When Zn substituting for Ga (8-fold site) in Au8Ga3Sn2 (space group C2/m) (1 in 6) is calculated with HSE06 hybrid DFT, the substitutional energy is 0.05 eV. We ran PBEsol+D3 on a HgMgS2(010) slab (space group Cm, no. 8) (6.2 Å film) and found that its E_vac − E_VBM is 5.92 eV. When the (10-10) surface of IrCo2NiGa4 (space group R-3m) (4.7 Å film) is calculated with DFT (PBEsol), the specific surface energy is 1.68 J m-2. When C15 LaCo2 (space group Fd-3m) is calculated with DFT (PBEsol) (remark: doubtful: two programs disagree under PBEsol), the net spin moment is 0.09 μB/atom. When a Cl_S center (next to 2 Hf and 1 Zr) in a sheet of TiZrHfS6 (3.33% Cl) is calculated with r²SCAN+rVV10, the electron affinity is 5.46 eV. We ran MS-B86bl on Hf2Ti2P5 (space group C2/m) and found that its optical reflectivity at a wavelength of 589 nm is 46.34 %, its index of refraction at 589 nm is 3.243, its imaginary refractive index (589 nm) is 2.484, its index of refraction at 193 nm is 1.630 and its imaginary refractive index (193 nm) is 2.179. When the (101) surface of HfO2 (space group P42/nmc) (14.6 Å film) is calculated with DFT (PBEsol), the electron affinity is 2.65 eV. As measured, HfO2 (phase not stated) has an electron affinity of 2.5 eV. When an IrGe4(001) slab (space group Ccce, no. 68) (11.4 Å film) is calculated with r²SCAN+SOC, the DOS near EF (about ±0.2 eV) is 0.409 states/eV per atom.